{"compound": "Ge2O6Ti", "space_group": "C2", "method": "PBE+U", "remark": "doubtful: it includes the strain energy of another functional's geometry", "energy of mixing from GeO2 and TiO2 in the P3221 structure [meV/atom]": -5.705}